optB88-vdW//rev-vdW-DF2 predicts that the reaction Ru(cod)(CO)3* → Ru(cod)(CO)2* + CO* on Ru(0001) (cod: 1,5-cyclooctadiene) (remark: the same calculation in rev-vdW-DF2 missed its lab check; the saddle is mainly another motion than the bond's breaking; the top lies below the separated reactants or products) has an energy of the transition state relative to the gas-phase reactant of -3.96 eV.

optB88-vdW//rev-vdW-DF2 gives the reaction Al(CH3CH(CH2)CH3)3* → Al(CH3CH(CH2)CH3)2* + CH3CH(CH2)CH3* on Al/Ni-terminated NiAl(110) precovered with 1.8 (Cp) per nm² (1.64 nm² cell) (remark: the same calculation in rev-vdW-DF2 missed its lab check on clean surfaces' barriers; the saddle has no imaginary mode on a rigid slab; getting through the layer probably has a higher barrier) an energy of the transition state relative to the gas-phase reactant of -1.22 eV.

r²SCAN+rVV10//rev-vdW-DF2 predicts that the loss of one O atom from adsorbed MoO2Cl2 to the Mo(110) surface, leaving MoOCl2* and O*, at a hydrogen precoverage of 10.7 atoms per nm² (periodic surface cell of 1.12 square nanometres) (remark: the same calculation in rev-vdW-DF2 missed its lab check on clean surfaces' barriers; the layer rearranges into a higher form than its reference, and a lower one may exist) has an energy of the transition state relative to the gas-phase reactant of -4.21 eV and an energy of the transition state less that on the clean surface, both relative to the gas of 1.00 eV.

RPBE//rev-vdW-DF2 predicts that the reaction Ti(N(CH3)2)3(Cp)* → Ti(cyclo[CCHCHCHCH])(N(CH3)2)3* + H* on Si-terminated C49-TiSi2(021) (axes a < c < b) has an energy of the transition state relative to the gas-phase reactant of 1.95 eV.